DFT results

crystal	space group	case	functional	remark	result
Ta2Rh3	Fdd2	(010) surface, 6.6 Å film	r²SCAN+SOC	-	surface energy 2.87 J/m²
Sr4Au2N	I4/mmm	(100) surface, 7.6 Å film	hybrid DFT (HSE06)	doubtful: it includes the strain energy of another functional's geometry	surface energy 0.46 J/m²
monoclinic Ba<sub>2</sub>Sr<sub>8</sub>Mg	C2/m	(110) surface plane, 18.2 Å slab	DFT (r2SCAN)	-	work function 2.38 eV
monoclinic Cs<sub>2</sub>PdTe<sub>2</sub>	C2/m	-	DFT (PBEsol)	-	computed band gap 0.71 eV
monoclinic SnGe<sub>5</sub>Te<sub>6</sub>	Pm	neutral vacancy on the Ge sublattice (site 3 of 3), 24 atoms/cell	hybrid DFT (HSE06)	-	computed widest gap near the Fermi level 0.719 eV; computed gap between filled and empty levels 0.000 eV
cubic ScZrNi<sub>2</sub>	Fm-3m	-	OFR2	-	density of states within about 0.2 eV of the Fermi level 0.857 states/eV per atom; mean Fermi velocity 3.909 10⁵ m/s
tetragonal TiPd<sub>2</sub>	I4/mmm	Cd replacing Pd, 1/18 substitution	r²SCAN+rVV10	-	substitution energy 0.31 eV
Sr2Pt2Sn	P-1	-	DFT (PBEsol)	-	density of states within about 0.4 eV of the Fermi level 0.478 states/eV per atom
triclinic ZnAl<sub>2</sub>Se<sub>3</sub>Te	P1	-	hybrid DFT (HSE06)	-	computed widest gap near the Fermi level 2.768 eV; computed gap between filled and empty levels 2.768 eV
Fe<sub>2</sub>Co<sub>3</sub>	-	(0001) surface slab, ~8 Å thick ({111} of the parent cubic lattice)	DFT (PBEsol)	-	net magnetic moment 2.10 μB per atom
orthorhombic lithium thioindate	-	(100) surface plane, 6.9 Å slab	hybrid DFT (HSE06)	-	ionization potential 6.66 eV
BS2	P21/c	C substituting for B (site 2 of 2), 1 in 8	PBEsol+D3	-	net spin moment of the cell 1 μB; largest spin moment on one atom 0.269 μB
tetragonal Ta<sub>3</sub>W<sub>4</sub>Mo	P4/mmm	-	DFT (PBEsol)	-	density of states within about 0.2 eV of the Fermi level 0.470 states/eV per atom; shear modulus (Hill average) 111.3 GPa; Young's modulus (Hill average) 294.1 GPa; elastic constant C11 447.6 GPa; elastic constant C12 195.1 GPa; elastic constant C13 181.6 GPa
tetragonal Ta<sub>4</sub>W<sub>5</sub>	I4/mmm	-	DFT (r2SCAN)	-	lattice constant a 9.676 Å; lattice constant c 3.210 Å; density 18.16 g/cm³; mean distance to the nearest neighbour 2.758 Å; shortest distance between two atoms 2.755 Å
cubic W<sub>3</sub>Al	Pm-3n	Cd replacing Al, 1/8 substitution	BEEF-vdW	-	density of states within about 0.4 eV of the Fermi level 0.383 states/eV per atom
monoclinic Ba<sub>3</sub>SrHf<sub>2</sub>Se<sub>8</sub>	Pm	-	hybrid DFT (HSE06)	-	formation energy -1.92 eV per atom
tetragonal yttrium niobate	I4<sub>1</sub>/a	-	r²SCAN+D3(BJ)	-	formation energy -3.49 eV per atom
tetragonal AgZn<sub>2</sub>AlSe<sub>4</sub>	I-42m	(100) surface plane, 14.4 Å slab	PBEsol+D3(BJ)	-	computed smallest direct gap 1.017 eV
monoclinic Ca<sub>3</sub>Mg<sub>2</sub>Ga<sub>4</sub>	C2/m	(110) surface plane, 12.4 Å slab	hybrid DFT (HSE06)	-	work function 3.26 eV
tetragonal La<sub>2</sub>AgSn<sub>2</sub>	P4/mbm	-	PET-OMat-S (machine-learned potential)	-	lowest optical phonon at the zone centre (negative if imaginary) 13.61 cm⁻¹
orthorhombic RbTlAu<sub>2</sub>I<sub>4</sub>	I222	(010) surface plane, 4.3 Å slab	DFT (PBEsol)	-	computed band gap 2.70 eV
KCaCl3	Cmcm	neutral Ca vacancy, 30-atom cell	DFT (r2SCAN)	-	net spin moment of the cell 2 μB
hexagonal Cd<sub>3</sub>SSe<sub>2</sub>	P6<sub>3</sub>mc	(10-10) surface plane, 7.3 Å slab	DFT-LDA	-	computed smallest direct gap 1.290 eV
tetragonal CaCo<sub>2</sub>Si<sub>2</sub>N	I4/mmm	(100) surface plane, 5.5 Å slab	DFT (PBEsol)	-	surface energy 2.05 J/m²
rhombohedral KCd<sub>2</sub>Zn<sub>2</sub>As<sub>3</sub>	R-3m	-	DFT (r2SCAN)	doubtful: the gap is so narrow that the bands may be inverted	hole mass (harmonic mean over directions) 0.082 m_e
triclinic Cu<sub>2</sub>HfS<sub>2</sub>Se	P-1	-	DFT (PBEsol)	-	computed widest gap near the Fermi level 0.523 eV; computed gap between filled and empty levels 0.523 eV
Cu21Si2Ge	Immm	-	hybrid DFT (HSE06)	-	formation energy -0.03 eV per atom
MnCoPdNi	P42/mmc	Pt substituting for Co, 1 in 8	DFT (r2SCAN)	-	density of states within about 0.4 eV of the Fermi level 0.562 states/eV per atom; spin polarisation near the Fermi level -48.68 %; net spin moment of the cell 52.95 μB; largest spin moment on one atom 3.906 μB
monoclinic Sc<sub>2</sub>CuGa<sub>2</sub>	C2/m	(010) surface plane, 4.1 Å slab	DFT (r2SCAN)	-	density of states within about 0.2 eV of the Fermi level 0.883 states/eV per atom
trigonal TiMo<sub>3</sub>Se<sub>2</sub>Te<sub>6</sub>	P3m1	neutral vacancy on the Mo sublattice (site 3 of 3), 36 atoms/cell	rev-vdW-DF2	-	density of states within about 0.4 eV of the Fermi level 0.517 states/eV per atom
orthorhombic SrN<sub>6</sub>	Fddd	neutral vacancy on the N sublattice (3-fold site), 56 atoms/cell	DFT (r2SCAN)	-	net spin moment of the cell 1 μB; largest spin moment on one atom 0.178 μB
trigonal Ti<sub>10</sub>Ga<sub>6</sub>C	P-31m	-	hybrid DFT (HSE06)	-	density of states within about 0.4 eV of the Fermi level 0.595 states/eV per atom